{"compound": "Ti₅RuAlC₃", "space_group": "R3m", "method": "MACE-MPA-0 (machine-learned potential)", "shear modulus (VRH average) [GPa]": 86.44, "VRH Young's modulus [GPa]": 222.3, "C11 [GPa]": 340.1, "C12 [GPa]": 119.0, "C13 [GPa]": 95.23, "C33 [GPa]": 272.5}